Calculated properties

Q: What does ωB97M-V/SMD//B3LYP-D4 give for the aqueous cleavage of the Ga-O bond of Ga(OH)2(H2O)-OIn(OH)2(H2O) (a cluster model of an oxide of In, Ga, Zn or Sn, such as IGZO or ITO) by oxalic acid (3 additional explicit H₂O, etchant at 1 mol L⁻¹, path starting with binding of the new group at the metal center) (remark: this method missed its lab check; the change with temperature is unreliable; the metal has fewer neighbors than in many solids, so may react far more easily than its film; the metal may hold too few waters; ωB97M-V's barriers on metals are below measured ones; forms with a further bridge, which can be much lower, were left out)?
A: The Gibbs energy of activation at 80 °C taken as the largest increase from the reactants or any preceding minimum is 54.1 kJ/mol and the decadic logarithm of the Eyring–Polanyi rate per bond in s⁻¹ at 80 °C with etchant at 1 mol dm⁻³ is 4.9.

Q: What does ωB97M-V/SMD//B3LYP-D4 give for the aqueous cleavage of the Ge-O bond of Ge(SiH3)3-OH (a cluster model of SiGe) by H3PO4 (3 further explicit waters, etchant at 1 mol/L, direct path with no adduct) (remark: this method missed its lab check; the change with temperature is unreliable)?
A: The Gibbs energy of activation at 80 °C taken as the largest increase from the reactants or any preceding minimum is 62.1 kJ/mol, the decadic logarithm of the Eyring–Polanyi rate per bond in s⁻¹ at 80 °C with etchant at 1 mol dm⁻³ is 3.7, the Gibbs energy of activation at 160 °C taken as the largest increase from the reactants or any preceding minimum is 79.3 kJ/mol and the decadic logarithm of the Eyring–Polanyi rate per bond in s⁻¹ at 160 °C with etchant at 1 mol dm⁻³ is 3.4.